Calculated properties

MeCHO adsorbed on α-cristobalite SiO2(101) with 4.9 single silanols per nm², not dissociated, surface concentration 0.61E14 cm-2
functional: r²SCAN+rVV10
remark: at best metastable, as a reacted form is lower in r2SCAN+rVV10
E<sub>def</sub>(surface): 0.25 eV
distortion energy of the adsorbate, E<sub>dist</sub>,ads: 0.02 eV
interaction energy of adsorbate and substrate frozen in their adsorbed geometries: -1.01 eV
non-local dispersion part of the adsorption energy: -0.16 eV